Simulation summary

We ran r²SCAN on r²SCAN+rVV10 geometries on 2H-MoS2 (P63/mmc) with P on 2.08% of the S sites (7.7×10²⁰ cm⁻³) (bulk layered crystal, periodic array of neutral dopants, at the undoped r2SCAN+rVV10 lattice, no spin-orbit coupling) (remark: not checked against measurements) and found that its energy of the conduction valley at K relative to the band edge (undoped host) is 0.064 eV and its change on doping in the energy of the conduction valley at K relative to the band edge is 0.004 eV.
We ran LAK on r²SCAN+rVV10 geometries on 2H-MoS$_{2}$ (P63/mmc) with 12.5% of the Mo atoms replaced by V (2.3×10²¹ cm⁻³) (layered bulk, periodic dopants (q = 0), undoped r2SCAN+rVV10 cell, w/o SOC) (remark: not checked against measurements) and found that its energy of the conduction valley at K relative to the band edge (undoped host) is 0.039 eV and its change on doping in the energy of the conduction valley at K relative to the band edge is -0.064 eV.
We ran TASK on r²SCAN+rVV10 geometries on Re-doped 2H-MoTe$_{2}$ (P63/mmc) with 4.17% of Mo sites substituted (5.4×10²⁰ cm⁻³) (bulk layered crystal, periodic array of neutral dopants, at the undoped r2SCAN+rVV10 lattice, site symmetry mm2, no spin-orbit coupling) (remark: not checked against measurements; another form is close in energy, and other methods may prefer it) and found that its energy of the conduction valley at K relative to the band edge (undoped host) is 0.027 eV, its change on doping in the energy of the conduction valley at K relative to the band edge is -0.018 eV, its depth of the valence valley at K below the valence band edge (undoped host) is 0.038 eV and its change on doping in the depth of the valence valley at K below the valence band edge is -0.012 eV.